RuO2 (P42/mnm), F in an interstitial position, a further low-energy position, F adjacent to 1 Ru and 6 O, 1.47 Å off the closest undisplaced O site
functional: r2SCAN
remark: run without spin, though r2SCAN would give the crystal moments
lowest of the three local vibrational mode energies of F (host atoms fixed): 32 meV
energy quantum of the second-highest of the three localised fluorine vibrations with the host held fixed: 50 meV
energy of the highest of the three local vibrational modes of F in a frozen host lattice: 74 meV

Ta2AlC (P63/mmc), F migration by the interstitial mechanism, at the highest saddle for diffusion in three dimensions, F next to 3 Ta and 3 C, host C displaced off the lattice sites
functional: r2SCAN
lowest of the three local vibrational mode energies of F (host atoms fixed): 54 meV
energy quantum of the second-highest of the three localised fluorine vibrations with the host held fixed: 59 meV
energy of the highest of the three local vibrational modes of F in a frozen host lattice: 59 meV

NbN (P-6m2), F trapped at a vacancy of N, F next to 6 Nb and 8 N
functional: r2SCAN
lowest of the three local vibrational mode energies of F (host atoms fixed): 43 meV
energy quantum of the second-highest of the three localised fluorine vibrations with the host held fixed: 43 meV
energy of the highest of the three local vibrational modes of F in a frozen host lattice: 44 meV